Computed values

[DFT-LDA] Tl₂GeCl₃I₃ in R3m: mean atomic volume = 29.6 Å³ per atom